Computed values

a-InGaZnO4 (low density, 5.53 g/cc), O atom (neighbours Ga at 1.85 Å (which has 3 O), Zn at 1.94 Å (4 O), In at 2.12 Å (6 O); 2.89 Å from the defect) at an O vacancy (charge 0; the missing O was bonded to 1 In, 1 Ga and 1 Zn; nearest metals Ga at 1.6 Å, In at 1.8 Å, Zn at 1.9 Å, Zn at 3.1 Å and Zn at 3.1 Å), 1 eV broadening, energy scale calibrated to ZnO's measured peak / r2SCAN with a full core hole (remark: not checked against measurements; a learned potential made the glass; includes a lasting rearrangement of the glass) / O K-edge XAS peak cross-section (1st of 4 peaks) 0.76 Mb / peak absorption cross section at the oxygen K edge (2nd peak out of 4) 0.87 Mb / O K-edge XANES intensity at the top of peak 3 of 4 (as a cross section) 0.71 Mb / O K-edge XAS peak cross-section (peak 4 of 4) 0.40 Mb